Calculated properties

| Crystal | Case | Method | Remark | Result |
|---|---|---|---|---|
| amorphous SiO2 surface bearing 4.1 OH groups per nm² | reaction O-H* + Ru(dmbd)(CO)3 → O-Ru(CO)3(dmbd·H)* (Ru(dmbd)(CO)3 = tricarbonyl(2,3-dimethylbutadiene)ruthenium) at a full inhibitor layer of (dimethylamino)trimethylsilane (bound by SiMe3(NMe2) + H* → SiC3H9* + C2H7N; 2.8 per nm²), surface cell area 1.45 nm² | r²SCAN+rVV10 | one patch of a glass that a learned potential made; the slab has a lower form | reacting H-C distance at the transition state 1.46 Å; reacting Ru-O distance at the transition state 2.21 Å; reacting O-H distance at the transition state 1.26 Å; reacting Ru-C distance at the transition state 2.29 Å |
| polycrystalline fcc Au metallization line with a 1 nm insulating liner | trench twice as deep as wide, 295 K, diffuse walls, grain length a third of the conductor's width | r²SCAN + a Boltzmann-Landauer line model | not checked against measurements; some of the line model's inputs missed their lab checks; the functionals differ widely on the bulk resistivity; the grain boundaries' resistance may not be converged; the grain boundaries' resistance may depend on the cell | resistance per length (12 nm wide trench) 691 Ω/μm |
| β-Si3N4(0001) with surface group densities of 6.0 nm⁻² for NH2 and 6.0 nm⁻² for NH | etch step (*N)2(*NH)Si(CF3) + HF(g) → (*N)2SiF(CF3) + *NH2 (HF breaking the Si-N back bond (to *NH)), cell area 1.50 nm² | HSE06-D3(BJ)//r²SCAN+rVV10 with a ωB97M-V cluster correction | r2SCAN+rVV10 missed its lab check on barriers; a higher saddle may lie on the way | activation barrier (from the adsorbed state) 1.98 eV; transition-state energy (relative to the separated reactants) 1.35 eV; reverse barrier (from an intermediate) 0.53 eV |
| arsenic–silver neutral-atom pair in isolation | lowest state found, φ defined by V(r) = (Z_1Z_2e²/4πε_0r)φ(r) | scalar-relativistic r²SCAN | not checked against measurements | screening function (0.8 Å apart) 0.0161; screening function (0.9 Å apart) 0.0114; screening function (1 Å apart) 0.00782; screening function (1.1 Å apart) 0.00531; screening function (1.2 Å apart) 0.00359; screening function (1.3 Å apart) 0.00242 |
| gaseous B(CH2tBu)Cl2 | name: dichloro(neopentyl)borane | r²SCAN-D4//ωB97X-D3(BJ) | not checked against measurements | adiabatic electron affinity 0.35 eV; anion vertical detachment energy 1.35 eV |
| orthorhombic Pca2₁ ZrO2 with Ge on 12.5% of cation sites, the dopants ordered in consecutive neighbouring cation planes perpendicular to the polar phase's a axis | mechanically free, Zr28Ge4O64 cell, monodomain, long axis as 1, polarization as 3, sign of P taken from the fluorite reference | DFT-LDA | not checked against measurements | piezoelectric constant e33 -1.78 C/m²; piezoelectric constant e31 -1.04 C/m²; piezoelectric constant e32 -1.79 C/m²; piezoelectric constant e15 -0.15 C/m²; piezoelectric constant e24 0.81 C/m² |
| gaseous GeMe2⁻ | doublet, anion of: dimethylgermanium | ωB97X-D3(BJ) | - | zero-point energy 1.908 eV |
| InGaZnO4 (R3m) with [Sb_Zn] = 7.7×10²⁰ cm⁻³ (6.25% of all Zn sites) | crystalline, Ga and Zn in distinct layers, ordered neutral dopants, lattice constants fixed at pristine r2SCAN values, dopant site symmetry m, SOC neglected | TASK on r²SCAN geometries | the same calculation in HSE06 missed its lab check; the Fermi level is uncertain | Fermi level above the valence band edge 3.681 eV; rise of the absorption edge 1.013 eV |